Calculated properties

| formula | space group | system | method | formation energy [eV/atom] |
|---|---|---|---|---|
| orthorhombic SnTa₂O₆ | Pnma | - | r²SCAN | -2.7 |
| monoclinic ordered Ga₀.₂₅Al₀.₇₅N | Pm | - | r2SCANh | -1.4 |
| sulvanite-type Cu3TaSe4 | P-43m | - | r2SCAN+rVV10 | -0.6 |
| monoclinic Ti₄Zn₂O | C2/m | - | PBEsol | -0.9 |
| Ag2HgSnTe2Se2 | P1 | - | r2SCAN+rVV10 | -0.2 |
| monoclinic Gd₂CoSi₂ | C2/m | - | r²SCAN | -0.7 |
| monoclinic Mg₃₁Ru₃₂TlP₃₂ | Cm | - | PBEsol | -0.6 |
| rhombohedral Ca₃Pd₂ | R3̄ | - | BEEF-vdW | -0.7 |
| Zr6AuIn | Pm-3 | - | r²SCAN | -0.3 |
| triclinic Bi₂AsS₂ | P1̄ | - | r2SCAN+D4 | -0.1 |
| orthorhombic Zr₂Be₂Pb | Cmmm | - | r²SCAN | -0.3 |
| pyrochlore Hg₂Sb₂O₇ | - | - | r2SCAN+rVV10 | -1.3 |
| rhombohedral Pb₃Si₂O₇ | R3̄c | - | r²SCAN | -2.2 |
| Al2SnO5 | Cmcm | - | r2SCAN0 | -2.7 |
| orthorhombic ZrP₂O₇ | Pnnm | - | r2SCAN+rVV10 | -2.9 |
| hexagonal CsTlO₂ | P6₃/mmc | - | vdW-DF-cx | -1.1 |
| monoclinic BaMg₃Ga | P2₁/m | - | r²SCAN | -0.2 |
| In2ZrSe3 | P21/m | - | r2SCAN+rVV10 | -1.0 |
| monoclinic Mo₆Fe₃NiN₂ | P2₁ | - | r²SCAN | -0.2 |
| monoclinic Ba₅YO₆ | C2/m | - | r2SCAN+rVV10 | -2.9 |
| orthorhombic Ag₂SnSeS₂ | Cmc2₁ | - | HSE06+D3 | -0.3 |
| cubic Fe₃Rh₄Ge | Im3̄m | - | r²SCAN | -0.3 |
| hexagonal SrZnOTe | P6₃mc | - | HSE06+D3 | -1.8 |
| orthorhombic ScTi | Pbcm | no spin | r2SCAN+rVV10 | 0.1 |
| monoclinic Ba₃Ge₂S₇ | P2₁/c | - | r2SCAN+rVV10 | -1.6 |
| monoclinic TaMo₅ | C2/m | - | PBEsol | -0.1 |
| cubic Ni₂BeSi | Fm3̄m | - | r²SCAN | -0.5 |
| tetragonal Ag₂BiSbSe₄ | I4̄m2 | - | r2SCAN+rVV10 | -0.2 |
| Hg2SeS | R3m | - | r2SCAN+rVV10 | -0.2 |
| orthorhombic Y₃C | Immm | - | r2SCAN+D4 | -0.3 |
| hexagonal AcRh₃Sn₂ | P6/mmm | - | r²SCAN | -0.7 |
| monoclinic Sc₂OsSn | P2₁/m | - | r2SCAN+rVV10 | -0.5 |